| compound | space group | system | functional | remark | result |
|---|---|---|---|---|---|
| BiLaO3 | R3c | at 2.5 GPa | DFT (PBE) | - | volume 16.9 Å³/atom |
| tetragonal barium titanium ruthenium oxide Ba2TiRuO6 | P4/mmm | biaxial ε_∥ = -3%, (001) plane | DFT-LDA | - | density of states within about 0.2 eV of the Fermi level 0.332 states/eV per atom; largest spin moment on one atom 0.000 μB |
| trigonal Ga2AlN2Sb | P3m1 | - | r2SCAN+rVV10 | - | volume 16.2 Å³/atom |
| zincblende GaN | - | uniaxial [111] strain of +1% | DFT (PBEsol) | - | lowest optical phonon at the zone centre (negative if imaginary) 524.3 cm⁻¹ |
| MgTi2O4 spinel | Fd-3m | biaxial ε_∥ = +1%, (001) plane | DFT (PBEsol) | doubtful | energy relative to the unstrained cell 1.209 meV/atom; mean in-plane stress, positive in tension 1.935 GPa |
| hexagonal manganese zinc cobalt germanide Mn2ZnCoGe2 | P-6m2 | - | DFT (r2SCAN) | - | net magnetic moment 1.22 μB/atom |
| AlB2-type NbB2 | P6/mmm | +2% uniaxial strain along [0001], other dimensions held | DFT (PBEsol) | - | density of states within about 0.2 eV of the Fermi level 0.352 states/eV per atom; mean Fermi velocity 8.129 10⁵ m/s; energy relative to the unstrained cell 5.224 meV/atom; uniaxial stress, positive in tension 8.949 GPa |
| Ti2Ta2Si3Ge | Pmm2 | - | DFT (r2SCAN) | - | density of states within about 0.2 eV of the Fermi level 0.393 states/eV per atom |
| ZrTa2TiSi4 | Pmm2 | - | DFT (r2SCAN) | doubtful: it includes the strain energy of another functional's geometry | formation energy -0.35 eV/atom |
| tetragonal MnFeNi intermetallic | I4mm | - | DFT (PBEsol) | - | density of states within about 0.4 eV of the Fermi level 1.235 states/eV per atom; largest spin moment on one atom 2.110 μB |
| monoclinic PdNi3GeSi3 | Pm | - | DFT (r2SCAN) | - | lattice constant a 5.299 Å; lattice constant b 3.378 Å; lattice constant c 5.809 Å; density 7.016 g/cm³; mean distance to the nearest neighbour 2.308 Å; β of the conventional cell 90.44 ° |
| tetragonal lanthanum tantalum oxide LaTaO4 | P-4m2 | - | DFT-LDA | - | mean electron effective mass 0.79 m_e |